* Hg₂BrF₂ [P1̄]: r²SCAN electronic band gap at the r2SCAN level without SOC 2.14 eV
* YO₃H₃ [R3̄]: r²SCAN electronic band gap at the r2SCAN level without SOC 5.52 eV
* CsHI [Immm]: r²SCAN electronic band gap at the r2SCAN level without SOC 4.67 eV
* YNaCs₂At₆ [Fm3̄m]: r²SCAN electronic band gap at the r2SCAN level without SOC 3.14 eV